{"compound": "Cu6Al2B", "space_group": "Fm-3m", "method": "PET-MAD-S 1.6 (machine-learned potential)", "frequency of the lowest Γ-point optical mode (negative values denote imaginary frequencies) [cm^-1]": 117.2}